La6GeP2Te3 in P-1, neutral Ge-on-P antisite, 36-atom cell; r2SCAN+SOC; near-Fermi-level density of states (DOS, window half-width ≈ 0.4 eV) 0.344 states/eV per atom
Zr2Pd4ZnAl in P-3m1, In substituting for Pd (next to 4 Pd, 3 Zn and 4 Zr), 1 in 16; AM05 (remark: doubtful: it includes the strain energy of another functional's geometry); energy of substitution 0.98 eV
orthorhombic CuO3Si in Pmma, Si-site Bi, 1 out of 6; rVV10 (remark: not the ground state); largest atomic spin magnetic moment 0.625 μB
tetragonal In4Pd2Rh in I4/mmm, neutral antisite Rh on the In sublattice, 28-site supercell; DFT-PBEsol; near-Fermi-level density of states (DOS, window half-width ≈ 0.4 eV) 0.462 states/eV per atom